When Al on Si's site next to S on O's site in α-quartz SiO2 [P3221] (charge 0, spin 1/2, about C1 symmetry, nucleus: O with 2 Si at 1.62 Å, 3.11 Å from the atom with the most spin) is calculated with HSE06, the p-projected spin magnetization within the atom's PAW sphere is 0.014 electrons. We ran HSE06 on a Li–Fe defect pair (Li_i–Fe_Ga) in wurtzite GaN (charge +1, spin 5/2, about Cs symmetry, nucleus: N with 3 Ga at 1.94 to 1.95 Å and 1 Fe at 1.97 Å, 1.97 Å from the atom with the most spin) and found that its p-projected spin magnetization within the atom's PAW sphere is 0.103 electrons.